Computed values

Q: What does GGA-PBEsol give for the HfSc(10-10) surface (P-6m2)?
A: The surface energy per unit area is 1.64 J/m^2.